First-principles data

Within PBE, SnSiO3 (P2/c) is found to have an electron effective mass of 0.36 m_e.
Within PBEsol, CdZnW2O8 (P2) ([100] axis strained uniaxially by -1.2%) is found to have a maximum distance from Zn to its first-shell neighbors of 2.292 Å and a strain averaged over the two transverse directions of 0.426 %.